Task: estimate the DFT (r2SCAN) result for tetragonal Co3Cr (space group I4/mmm).
Answer: volume 11.1 Å³ per atom

Task: estimate the r²SCAN+rVV10 result for TaNi2Te2Se (space group P21/m).
Answer: volume 22.1 Å³ per atom

Q: What does DFT (r2SCAN) give for Sr3Zn2In2 (space group C2/m)?
A: The volume is 31.1 Å³ per atom.

Q: What does DFT (r2SCAN) give for monoclinic Ag2CaF8Sn (space group P2/m)?
A: The volume is 14.4 Å³ per atom.

Task: estimate the DFT (r2SCAN) result for monoclinic GeS2Sc4Se (space group P2/m).
Answer: volume 19.2 Å³ per atom

Q: What does DFT (r2SCAN) give for tetragonal Cu5Ni4Pd4 (space group I4/m)?
A: The volume is 12.3 Å³ per atom.

Task: estimate the DFT (r2SCAN) result for La6Ru2N (space group P21/c).
Answer: volume 27.4 Å³ per atom

Task: estimate the r²SCAN+rVV10 result for orthorhombic SSe2Sn2 (space group Immm).
Answer: volume 25.5 Å³ per atom